{"formula": "CsRbS", "sg": "P4/nmm", "xc": "r2SCAN+rVV10", "change of the mean refractive index with pressure [10⁻³ per GPa]": 22.32, "largest stress-optic coefficient [per TPa]": 11.72, "largest acousto-optic figure of merit for longitudinal sound [10⁻¹⁵ s³/kg]": 13, "largest Brillouin figure n⁷p²/ρv [10⁻⁹ m² s/kg]": 153.5}
{"formula": "CsTlTeO3", "sg": "P21/c", "xc": "r2SCAN+rVV10", "change of the mean refractive index with pressure [10⁻³ per GPa]": 57.09, "largest acousto-optic figure of merit for longitudinal sound [10⁻¹⁵ s³/kg]": 162.45, "largest Brillouin figure n⁷p²/ρv [10⁻⁹ m² s/kg]": 1024.8}